Crystal; Symmetry; Case; Theory; Result
HfMoTe4; -; sheet, +1.6% biaxial strain in its plane; CHGNet 0.3.0 (machine-learned potential); "strain energy E_s 2.124 meV atom⁻¹; average in-plane stress (tensile positive) 0.548 N/m"
kyanite (Al2SiO5); -; +3% uniaxial strain along [001]; rigid-ion Morse (force field); "strain energy E_s 6.443 meV atom⁻¹; longitudinal stress in uniaxial tension (+) or compression (−) 7.420 GPa"
ordered SnS1.25Se0.75; Cm, no. 8; -1.5% biaxial strain in the (001) plane; PET-OMat-S (machine-learned potential); "strain energy E_s 3.191 meV atom⁻¹; mean biaxial stress (tension positive) -1.390 GPa"
lanthanum yttrium oxide (LaYO3); P-3m1, no. 164; +3.6% biaxial strain in the (0001) plane, other dimensions held; MACE-MPA-0 (machine-learned potential); "strain energy E_s 36.01 meV atom⁻¹; mean biaxial stress (tension positive) 9.723 GPa"